Q: What does SCAN give for trigonal LaLuO3 in P3m1 (-0.8% biaxial strain in the (0001) plane)?
A: The strain-induced change in total energy is 1.665 meV/atom and the avg. in-plane stress (+ = tension) is -2.290 GPa.

Task: estimate the MACE-MPA-0 (machine-learned potential) result for rhombohedral IrCo3Si4 in R3 (-1% biaxial strain in the (0001) plane).
Answer: strain-induced change in total energy 3.081 meV/atom and avg. in-plane stress (+ = tension) -4.377 GPa